Computed values

SnPtSSe3 (P3m1), neutral Pt vacancy, supercell size: 24 atoms
functional: DFT (r2SCAN)
remark: doubtful
DOS near EF (about ±0.4 eV): 0.300 states/eV per atom